| compound | theory | remark | Ta-N bond length in the transition state (breaking bond) [Å] | magnitude of the TS imaginary frequency with the slab atoms held fixed [cm⁻¹] | net Bader charge on the adsorbate in the activated complex [e] | ZPE(TS) − ZPE(reactant state) [eV] |
|---|---|---|---|---|---|---|
| the reaction Ta(NH3)* → Ta* + NH3* on N-terminated ε-TaN(10-11) | rev-vdW-DF2 | - | 3.35 | 105 | 0.74 | -0.01 |
| reaction Ta((CH3)3CN)(N(CH3)2)3* → Ta(N(CH3)2)3* + (CH3)3CN* on Al-terminated Al3Ta(110) | rev-vdW-DF2 | - | 2.83 | 74 | -2.22 | -0.05 |
| Ta(N(CH3)2)3(ad) → Ta(N(CH3)2)2(ad) + N(CH3)2(ad) on TaSi2(10-12) (Si-terminated) | rev-vdW-DF2 | the barrier may be too low, as DFT didn't follow the whole path | 4.01 | 61 | -0.46 | -0.05 |